Q: What does RPBE give for trigonal Co2CuAg (P3m1, No. 156) (remark: doubtful)?
A: The spin polarisation of the electronic states near the Fermi level is -45.69 %.

Q: What does PBE+U give for monoclinic Cd2V4O9F2 (Cm, No. 8)?
A: The largest on-site spin moment is 1.110 Bohr magnetons.

Q: What does GGA-PBE give for CaF2-type PtAl2 (biaxial ε∥ = -1%, (001) plane)?
A: The D(E) averaged from about 0.2 eV below to about 0.2 eV above EF is 0.397 states/eV per atom, the average Fermi velocity is 9.808 10⁵ m/s, the strain energy is 1.577 meV/atom and the direction-averaged in-plane stress σip (positive for tension) is -1.449 GPa.

Q: What does r2SCAN meta-GGA give for trigonal CdZnSSe (P3m1, No. 156)?
A: The cell volume per atom is 24 Å³/atom.